formula, space group, case, functional, result
BiSbS4, P1, P1 order with 60% unlike pairs, B1WC, computed electronic band gap 1.72 eV
ZrNbInC, P-3m1, -, OFR2, enthalpy of formation -0.68 eV per atom
Ag3In2, "P-3m1, #164", -, MACE-MPA-0 (machine-learned potential), arithmetic mean of the Voigt and Reuss shear moduli 13.00 GPa; Hill Young's modulus EH 36.26 GPa; single-crystal elastic constant C11 76.97 GPa; single-crystal elastic constant C12 53.00 GPa; single-crystal elastic constant C13 36.42 GPa; single-crystal elastic constant C33 110.2 GPa
RbUO3Cl, "P2_1/m, #11", +2% axial strain in the [100] direction, PBEsol+SOC, strain energy 1.112 meV per atom; axial stress under uniaxial loading (tensile positive) 0.856 GPa
Mn2FeAl5, "Amm2, #38", -, HSE06 hybrid DFT, net magnetic moment μ 1.01 μB/atom
PtO2, -, free-standing 2D crystal, DFT-LDA, computed direct band gap 2.177 eV
RhCo3Ag2, "Amm2, #38", -, PET-OMat-S (machine-learned potential), bulk modulus B 146 GPa
ordered SnSe0.5Te0.5, -, "free-standing 2D crystal, -2.4% equibiaxial in-plane strain", HSE12, ionization energy 3.88 eV
Hf3Mo2C3N2, "I4/mmm, #139", -, r2SCAN meta-GGA, minimum optical phonon frequency ω_min at the Γ point (imaginary modes negative) -47.33 cm^-1
FeIr2Co, "Pmmn, #59", (001) in-plane biaxial strain of +2%, MS-B86bl, net magnetic moment μ 0.88 μB/atom
In2Si, "Fm-3m, #225", -, WC, average vF 9.153 10⁵ m/s
ZrV2Se4Te2, "P3m1, #156", magnetic ordering: ferromagnetic, rev-vdW-DF2, enthalpy of formation -0.73 eV per atom
Hf2ZrGe2, P4/mbm, -, PET-OMat-S (machine-learned potential), arithmetic mean of the Voigt and Reuss shear moduli 79.04 GPa; Hill Young's modulus EH 196.0 GPa; single-crystal elastic constant C11 247.5 GPa; single-crystal elastic constant C12 56.19 GPa; single-crystal elastic constant C13 82.71 GPa; single-crystal elastic constant C33 193.8 GPa
Ba2InP2, "Cmc2_1, #36", -, r2SCAN meta-GGA, enthalpy of formation -0.99 eV per atom
IrCu5Al, "R3m, #160", -, PET-OMAD-S (machine-learned potential), volume 12.4 Å³ per atom
Sr6In2O, "Fm-3m, #225", "uniaxially strained by +1% along [111], zero transverse strain", MS-B86bl, "near-Fermi-level density of states (DOS, window half-width ≈ 0.2 eV) 1.149 states/eV per atom"